According to DFT (PBEsol), the band of the C-H stretch of CH bonded to two C and Ru (4 modes per cell) at the reacting site before the step O-Ru(EtCp)* + N2H4 → O-Ru(NHNH2)* + EtCpH (earlier: Ru(EtCp)(dmpd) binds at O-H and loses dmpd as Hdmpd; dmpd = 2,4-dimethylpentadienyl) on α-cristobalite SiO2(101) with a single-silanol density of 4.9 nm⁻² (simulation cell of 1.6 nm²) (remark: not checked against measurements; another conformer than in r2SCAN+rVV10; rough, from few k-points) has a sum of the two in-plane components of the infrared intensity per cell of 4.9 km/mol.